Ag2SnP2 [P-3m1] by GGA-PBEsol => electronic DOS in a window of about ±0.4 eV centered on the Fermi energy 0.410 states/eV per atom
cubic Sn2Ir [#225] by rSCAN => electronic DOS in a window of about ±0.4 eV centered on the Fermi energy 0.403 states/eV per atom
orthorhombic SnGeSi2C2 [#25], 2/2 superlattice by LAK => electronic DOS in a window of about ±0.4 eV centered on the Fermi energy 0.154 states/eV per atom
monoclinic Y6AsPTe4 [#10], 1/1 superlattice by LDA => electronic DOS in a window of about ±0.4 eV centered on the Fermi energy 0.498 states/eV per atom
LaAg2AlIn [P4/mmm], 2 + 2 superlattice by LAK => electronic DOS in a window of about ±0.4 eV centered on the Fermi energy 0.569 states/eV per atom
orthorhombic MoVGe4 [#65], 1/1 superlattice by GGA-PBEsol => electronic DOS in a window of about ±0.4 eV centered on the Fermi energy 0.387 states/eV per atom, Voigt–Reuss–Hill shear modulus 128.6 GPa, Young's modulus (Voigt–Reuss–Hill average) 305.8 GPa, Voigt-Reuss-Hill Poisson ratio ν_VRH 0.189, longitudinal sound speed in the polycrystalline material 6.356 km s⁻¹, vt (polycrystal) 3.935 km s⁻¹
tetragonal Zn2SrBaSi2 [#99] by MN15-L => electronic DOS in a window of about ±0.4 eV centered on the Fermi energy 0.174 states/eV per atom
hexagonal chromium monophosphide [#194] by HSE => electronic DOS in a window of about ±0.4 eV centered on the Fermi energy 0.303 states/eV per atom
B2 WMo, 1/1 superlattice by HSE => electronic DOS in a window of about ±0.4 eV centered on the Fermi energy 0.392 states/eV per atom, Voigt–Reuss–Hill shear modulus 157.9 GPa, Young's modulus (Voigt–Reuss–Hill average) 405.2 GPa, Voigt-Reuss-Hill Poisson ratio ν_VRH 0.282, longitudinal sound speed in the polycrystalline material 5.918 km s⁻¹, vt (polycrystal) 3.258 km s⁻¹
trigonal NbSeS [#164], 2/2 superlattice by rev-vdW-DF2 => electronic DOS in a window of about ±0.4 eV centered on the Fermi energy 0.542 states/eV per atom
orthorhombic Ni2MnLu2 [#71] by N12 => electronic DOS in a window of about ±0.4 eV centered on the Fermi energy 0.967 states/eV per atom, electron spin polarization in an energy window around EF -21.61 %, largest on-site spin moment 2.589 Bohr magnetons
tetragonal ZrScN2 [#123] by r2SCAN+rVV10 => electronic DOS in a window of about ±0.4 eV centered on the Fermi energy 0.219 states/eV per atom